Calculated properties

rev-vdW-DF2 gives MoOBr<sub>3</sub>(a) → MoBr<sub>3</sub>(a) + O(a) on the Mo(110) surface with a preadsorbed oxygen density of 8.0 atoms/nm² (lateral cell area: 1.12 nm²) (remark: this method missed its lab check on clean surfaces' barriers; the layer rearranges into a higher form than its reference, and a lower one may exist; the barrier may be far too high, as the top wasn't joined to the reactant; no saddle, as the path falls straight to the products) a barrier along the proposed path, relative to the adsorbed reactant of 0.55 eV.

rev-vdW-DF2 gives the reaction O2* → 2 O* on Ni/Si-terminated NiSi(010) (axes b < a < c) (remark: this method missed its lab check; it probably has a faster way to split; no saddle was found on the path) a barrier along the proposed path, relative to the adsorbed reactant of 0.00 eV and a maximum energy along the proposed reaction path, relative to the gas-phase reactant of -3.28 eV.

r2SCAN+rVV10//rev-vdW-DF2 gives *SiICH<sub>2</sub>CHCH<sub>2</sub> → *CH<sub>2</sub>CHCH<sub>2</sub> + *SiI on the Si-terminated (111) facet of NiSi<sub>2</sub> (remark: the same calculation in rev-vdW-DF2 missed its lab check; no saddle, as the path falls straight to the products) a barrier along the proposed path, relative to the adsorbed reactant of 0.76 eV.

RPBE//rev-vdW-DF2 gives the reaction Al(C2H5)2* → Al(C2H5)* + C2H5* on Al-terminated Al3Ti(110) (remark: no saddle, as the path falls straight to the products) a barrier along the proposed path, relative to the adsorbed reactant of 0.09 eV.

r2SCAN+rVV10//rev-vdW-DF2 gives the surface reaction BI<sub>2</sub>_ads → BI_ads + I_ads on single-crystal Cu(111) (remark: the same calculation in rev-vdW-DF2 missed its lab check; no saddle, as the path falls straight to the products) a barrier along the proposed path, relative to the adsorbed reactant of 0.03 eV.

optB88-vdW//rev-vdW-DF2 predicts that bond scission in adsorbed SiHF<sub>3</sub> yielding SiF<sub>3</sub>* + H* on the Si/Ti-terminated (131) plane of the C54 polymorph of TiSi<sub>2</sub> (Miller indices for a < b < c) (remark: the same calculation in rev-vdW-DF2 missed its lab check; no saddle, as the path falls straight to the products) has a barrier along the proposed path, relative to the adsorbed reactant of 0.17 eV and a maximum energy along the proposed reaction path, relative to the gas-phase reactant of -1.15 eV.

rev-vdW-DF2 predicts that the reaction Ru(CH3C(CH)C(CH2)CH3)* → Ru* + CH3C(CH)C(CH2)CH3* on Ru(10-15) (remark: this method missed its lab check; no saddle was found on the path) has a barrier along the proposed path, relative to the adsorbed reactant of 0.65 eV.

rev-vdW-DF2 predicts that the reaction SiI2OH* → SiI2* + OH* on Si-terminated tetragonal WSi2(112) (remark: this method missed its lab check; no saddle, as the path falls straight to the products) has a barrier along the proposed path, relative to the adsorbed reactant of 0.02 eV.

optB88-vdW//rev-vdW-DF2 gives AlH<sub>3</sub>Cl(a) → AlH<sub>3</sub>(a) + Cl(a) on NiAl(110)-Al/Ni (remark: the same calculation in rev-vdW-DF2 missed its lab check; no saddle was found on the path; the top lies below the separated reactants or products) a barrier along the proposed path, relative to the adsorbed reactant of 0.54 eV.

optB88-vdW//rev-vdW-DF2 predicts that the reaction Al(CH3CH(CH2)CH3)(Cp)* → Al(Cp)* + CH3CH(CH2)CH3* on Al-terminated γ-TiAl(110) (remark: the same calculation in rev-vdW-DF2 missed its lab check; no saddle, as the path falls straight to the products) has a barrier along the proposed path, relative to the adsorbed reactant of 0.03 eV.

RPBE//rev-vdW-DF2 predicts that the reaction NO* → N* + O* on Ir(211) (remark: a much lower path may exist; no saddle was found on the path) has a barrier along the proposed path, relative to the adsorbed reactant of 1.60 eV.

rev-vdW-DF2 predicts that Al(C<sub>2</sub>H<sub>5</sub>)<sub>3</sub>Cl* → Al(C<sub>2</sub>H<sub>5</sub>)<sub>2</sub>Cl* + C<sub>2</sub>H<sub>5</sub>* on Al/Ir-terminated IrAl(110) (remark: this method missed its lab check; a bond is so stretched that an adsorbate may be little more than its pieces; the barrier may be far too high, as the path may not begin at the reactant's lowest pose; the path may not begin at the reactant's pose; no saddle was found on the path) has a barrier along the proposed path, relative to the adsorbed reactant of 0.40 eV.

r2SCAN+rVV10//rev-vdW-DF2 predicts that Si<sub>3</sub>H<sub>8</sub>* -> SiH<sub>3</sub>SiH<sub>2</sub>SiH<sub>2</sub>* + H* on RhSi(011) with the MnP structure, Si-terminated, in the b < a < c setting (remark: the same calculation in rev-vdW-DF2 missed its lab check; it probably has a faster way to split; no saddle, as the path falls straight to the products) has a barrier along the proposed path, relative to the adsorbed reactant of 0.17 eV and a maximum energy along the proposed reaction path, relative to the gas-phase reactant of -1.17 eV.

optB88-vdW//rev-vdW-DF2 predicts that the reaction Co(CH3C(CH2)CH3)(tmeda)Cl* → Co(tmeda)Cl* + CH3C(CH2)CH3* on Al/Co-terminated CoAl(110) (tmeda: tetramethylethylenediamine) (remark: the same calculation in rev-vdW-DF2 missed its lab check; a bond is so stretched that an adsorbate may be little more than its pieces; the barrier may be far too high, as the path may not begin at the reactant's lowest pose; no saddle, as the path falls straight to the products; further bonds break past the saddle) has a barrier along the proposed path, relative to the adsorbed reactant of 0.19 eV.

r2SCAN+rVV10//rev-vdW-DF2 gives Ti(HF)(NH)F<sub>2</sub>* → Ti(NH)F<sub>2</sub>* + HF* on N/Ti-terminated TiN(100) (remark: the same calculation in rev-vdW-DF2 missed its lab check; freeing the products takes more than this barrier; no saddle, as the path falls straight to the products; a reactant or product has no intact minimum) a barrier along the proposed path, relative to the adsorbed reactant of 0.21 eV.

RPBE//rev-vdW-DF2 predicts that splitting of chemisorbed Rh(PF<sub>3</sub>) into a rhodium adatom and adsorbed PF<sub>3</sub> on Rh(211) (remark: no saddle, as the path falls straight to the products) has a barrier along the proposed path, relative to the adsorbed reactant of 0.15 eV.